NiO$_{16}$V$_4$Zn$_5$ (space group C2/m) by PBEsol (remark: doubtful) => m$_e$* 4.24 m₀